First-principles data

Within harmonic transition-state theory on r2SCAN+rVV10//rev-vdW-DF2, the surface reaction cyclo[CH(SiH)CHCHCHCH](ads) → Cp(ads) + SiH(ads) on Si-terminated TiSi(210) (b < c < a setting) (remark: the same calculation in rev-vdW-DF2 missed its lab check on barriers) is found to have a log10 of the forward rate constant in s⁻¹ (200 °C) of 5.6, a log10 of the forward rate constant in s⁻¹ (300 °C) of 7.0, a log10 of the forward rate constant in s⁻¹ (400 °C) of 8.0 and a log10 of the backward rate constant in s⁻¹ (300 °C, per site at unit coverages) of 5.0.
F on O's site next to interstitial H in HfO2 (Pca21) (charge 0, at a 3-fold site of O, C1 symmetry, local vibrational mode: the highest of 3) was studied in r2SCAN, where its harmonic wavenumber equals 1593 cm-1 and its harmonic wavenumber (D in place of the defect's H) equals 1137 cm-1.
Within detailed balance with unit sticking on r2SCAN+rVV10//rev-vdW-DF2, CH4 adsorbed on Ir(111) (remark: the same calculation in rev-vdW-DF2 missed its lab check on binding energies) is found to have a log10 of the desorption rate constant in s⁻¹ (200 °C) of 10.9, a log10 of the desorption rate constant in s⁻¹ (300 °C) of 11.0 and a log10 of the desorption rate constant in s⁻¹ (400 °C) of 11.1.
the gas-phase oxidative addition Ru(C2H5)Cp(CO) + HCl → RuH(C2H5)CpCl(CO) was studied in r2SCAN-D4//ωB97X-D3(BJ) (remark: the same calculation in ωB97M-V missed its lab check on transition metals' reaction enthalpies; a species has a lower, rearranged form), where its reaction enthalpy at 298 K equals -54.1 kJ/mol.
Pca2_1 HfO2:(Gd,Sc) with 6.25% Gd and 6.25% Sc on the cation sublattice and 3.12% charge-compensating V_O on the O sublattice (unstressed, disorder represented by a single Hf28Gd2Sc2O62 quasirandom cell) was studied in r2SCAN+rVV10 (remark: not checked against measurements), where its lattice constant a equals 5.238 Å, its lattice constant b equals 5.036 Å and its lattice constant c equals 5.090 Å.
wurtzite ZnO (P63mc) (orientationally averaged) was studied in PBEsol (partly with r2SCAN force constants) + Boltzmann transport (3- and 4-phonon and isotope scattering) (remark: not checked against measurements), where its lattice thermal conductivity at 300 K (free paths limited by boundaries to 20 nm) equals 10.3 W/(m K), its lattice thermal conductivity at 300 K (free paths limited by boundaries to 100 nm) equals 20.8 W/(m K) and its lattice thermal conductivity at 300 K (free paths limited by boundaries to 1000 nm) equals 34.8 W/(m K).
the short-circuited CoSi2/o-Hf0.5Zr0.5O2/CoSi2 heterostructure (polar Pca2_1 phase, Si-terminated electrodes, all layers (111)-oriented) (6 cation layers thick, ordered alloy, fluorite-type CoSi2 strained to match the film, abrupt interfaces, single domain, polarization referenced to cubic fluorite) was studied in PBEsol with a finer k-mesh on r2SCAN+rVV10 geometries (remark: the same calculation in r2SCAN+rVV10 missed its lab check; includes any change in the interface's bonding), where its change in the electron barrier on polarization switching (pointing away from the electrode minus toward it) equals -0.06 eV.
Within PBEsol, the band of the Si-H stretch of SiH bonded to three Si (4 modes per cell) at the reacting site after the step Si-H* + MoCl5 → Si-MoCl4* + HCl on (2×1)-reconstructed Si(100) surface with each dimer atom capped by a single H (in-plane cell area of 1.2 nm²) (remark: the product may have lower forms) is found to have a mean length of the stretching bonds of 1.504 Å.
An In atom (bonded to 5 O; 3.17 Å from the defect) at interstitial H (charge -1; as a hydroxyl; nearest metals In at 2.5 Å, In at 2.5 Å, In at 2.6 Å, In at 2.8 Å and In at 2.8 Å) in glassy In2O3 was studied in LAK on r2SCAN geometries (remark: such values missed their lab check, which had only other elements; a learned potential made the glass; it may ionize in a larger cell; metals trap two of the electrons, and in HSE06 such forms are almost never as stable as charge +1; includes a lasting rearrangement of the glass), where its quadrupole coupling C_Q of ¹¹⁵In equals 152 MHz.
Within ωB97X-D3(BJ), the gas-phase ligand exchange ScBr3 + AlH3 → ScHBr2 + AlH2Br is found to have a Sc-H distance (new bond in the first product) of 1.78 Å, a Sc-H Mayer bond order (new bond in the first product) of 0.97, a Hirshfeld charge on the Sc in the first product of 0.65 e, a Al-Br distance (new bond in the second product) of 2.25 Å, a Al-Br Mayer bond order (new bond in the second product) of 1.18 and a Hirshfeld charge on the Al in the second product of 0.49 e.
F trapped at a vacancy of Ta in TaN (P-62m) (the lowest of the inequivalent Ta sites, F next to 3 Ta and 6 N, including the vacancy's formation, F taken from F2 gas, removed Ta referred to the pure element) was studied in r2SCAN (remark: not checked against measurements), where its solution energy (without zero-point energy) equals 0.11 eV and its solution energy (with zero-point energy) equals 0.16 eV.
Within optB88-vdW//rev-vdW-DF2, the reaction SiCl2I* → SiCl2* + I* on Si-terminated TaSi2(10-12) (remark: not checked against measurements; the surface itself rearranges) is found to have a reaction energy (each species adsorbed separately) of -0.37 eV.